First-principles data

With r²SCAN+rVV10, we obtain for Yb4SeS3 (space group Pm-3m) a m_e* of 0.34 m0.

With DFT-PBE, we obtain for WSBr (space group F-43m) a m_e* of 0.73 m0.

Calculations on a sheet of In4Ga2Se5S (space group Cm) (2 layers) with PBE+D3(BJ) yield a m_e* of 0.17 m0.

Calculations on LaScAs2O8 (space group I-4m2) with DFT (LDA) yield a m_e* of 0.54 m0.

Calculations on GaAl5PAs5 (space group Pm) with vdW-DF-C09 yield a m_e* of 0.32 m0.

Calculations on Ca2TiSnO6 (space group R3) with DFT-PBEsol yield a m_e* of 1.02 m0.

Calculations on YNbO4 (space group P2/c) with DFT-PBE yield a m_e* of 1.98 m0.

With BLYP, we obtain for NaTaO3 (sodium tantalate) (space group R-3) a m_e* of 2.26 m0.

With rev-vdW-DF2, we obtain for a 2D slab of CdI2-type platinum dioxide (number of layers: 2) a m_e* of 1.10 m0.

Calculations on Cd3SSeTe (space group Cm) with DFT-PBEsol yield a m_e* of 0.06 m0.

With rev-vdW-DF2, we obtain for SnSSe (space group C2/m) (remark: doubtful) a m_e* of 0.31 m0.

With vdW-DF, we obtain for In2Al3As5 (space group C2) a m_e* of 0.05 m0.

With DFT (LDA), we obtain for BaSr3Sc2Nb2O12 (space group P4mm) (remark: doubtful) a m_e* of 0.41 m0.

Calculations on Cd6Zn4S6TeSe3 (space group P1) with DFT-PBE yield a m_e* of 0.12 m0.

With PBE+D3(BJ), we obtain for Mg2ZnCl6 (space group C2/m) a m_e* of 0.52 m0.

Calculations on In3GaP4 (space group P-43m) with GLLB-SC yield a m_e* of 0.10 m0.